First-principles data

Compound & Case & Method & Remark & Energy difference from the AcBbA BcCaB-stacked bilayer [meV per unit cell] & vdW gap d_vdW (atomic plane to atomic plane) [Å] \\
\hline
bilayer of α-In2Se3 (fourfold side down) on α-In2Se3 (fourfold side up) in AcBbA AbBcA stacking & at +2% biaxial strain, sites lettered from the bottom, anions in capitals & optB86b-vdW & not checked against measurements; a layer's own planes slip at some shifts, so it may keep its form only by symmetry; sensitive to the choice of valence shells & 108.65 & 3.832 \\